We ran HSE06 on Ge3Si (space group Pmma) and found that its computed smallest direct gap is 1.202 eV. When orthorhombic CSe$_2$ (space group #64) is calculated with MS-B86bl, the computed smallest direct gap is 2.317 eV. When chalcopyrite AgGaS2 (space group I-42d) is calculated with HSE06, the computed smallest direct gap is 2.276 eV, the hole mass (harmonic mean over directions) is 0.557 m_e and the median energy of the optical transitions is 6.987 eV. In the lab, AgGaS2 (I-42d) shows a band gap of 2.62 eV (298 K). We ran vdW-DF-cx on rhombohedral As$_4$Ga$_3$In$_4$P$_3$ (space group #160) (under an applied pressure of 6 GPa) and found that its computed smallest direct gap is 0.350 eV. We ran r²SCAN on monoclinic AsB$_4$BiPSb (space group #6) and found that its computed smallest direct gap is 0.501 eV. When SnH2F2 (space group C2/c) (at 1 GPa) is calculated with DD-RSH-CAM, the computed smallest direct gap is 8.475 eV. When orthorhombic AgCNO (space group #63) is calculated with HISS, the computed smallest direct gap is 4.077 eV. We ran GGA-PBEsol on rhombohedral B$_2$GeMgO$_6$ (space group #148) (under an applied pressure of 8 GPa) and found that its computed smallest direct gap is 4.918 eV. When orthorhombic O$_6$Pb$_2$SnZr (space group #25) (+2% equibiaxial strain in (001), other strain components zero) is calculated with DD-RSH-CAM, the computed smallest direct gap is 4.531 eV. We ran HSE06 on monoclinic Cd$_4$HgS$_2$Te$_3$ (space group #8) and found that its computed smallest direct gap is 1.029 eV. When orthorhombic CFI$_3$ (space group #62) is calculated with r2SCAN+rVV10, the computed smallest direct gap is 1.994 eV. We ran DD-r2SCANH on rhombohedral PtS$_2$ (space group #166) (under an applied pressure of 6 GPa) and found that its computed smallest direct gap is 1.663 eV. When tetragonal AgAsCaS$_4$ (space group #82) is calculated with r²SCAN, the computed smallest direct gap is 1.918 eV. We ran HSE06+D3 on triclinic C$_{10}$H$_{10}$Au$_2$Cl$_2$N$_2$Se$_2$ (space group #2) and found that its computed smallest direct gap is 2.955 eV and its hole mass (harmonic mean over directions) is 3.583 m_e. When Ga2Si4O11 (space group P-1) (on the lattice of Al2Si4O11) is calculated with rev-vdW-DF2, the computed smallest direct gap is 3.562 eV. We ran HSE06 on hexagonal As$_2$Ba$_3$BiNa$_3$ (space group #189) (under an applied pressure of 4.5 GPa) and found that its computed smallest direct gap is 1.327 eV and its hole mass (harmonic mean over directions) is 0.295 m_e. When orthorhombic Ag$_2$BaS$_3$SeSi (space group #35) is calculated with HSE06, the computed smallest direct gap is 1.816 eV and the hole mass (harmonic mean over directions) is 0.505 m_e. We ran HSE06 on IrAsTe (space group Pca21) (-1.5% uniaxial strain along [010]) and found that its computed smallest direct gap is 1.874 eV, its median energy of the optical transitions is 4.649 eV, its energy relative to the unstrained cell is 4.436 meV/atom and its uniaxial stress, positive in tension is -4.847 GPa. When Zn2SnGeAsSb3 (space group P1) (at 1.5 GPa) is calculated with HSE06 (remark: doubtful), the computed smallest direct gap is 0.651 eV. We ran r2SCANh on monoclinic C$_6$H$_2$F$_4$O$_2$ (space group #14) (under an applied pressure of 0.5 GPa) and found that its computed smallest direct gap is 4.105 eV. When tetragonal AtO$_4$Y$_3$ (space group #123) (cell parameters taken from La$_3$O$_4$At) is calculated with HSE06, the computed smallest direct gap is 2.894 eV and the median energy of the optical transitions is 8.078 eV. When orthorhombic C$_6$H$_3$I$_3$ (space group #19) (under an applied pressure of 3 GPa) is calculated with DSH, the computed smallest direct gap is 4.396 eV. When CdGa2GeAs4 (space group I-42m) is calculated with TPSSh, the computed smallest direct gap is 0.682 eV. When triclinic AlC$_4$Cs$_2$InO$_{12}$ (space group #2) is calculated with HSE06, the computed smallest direct gap is 5.733 eV.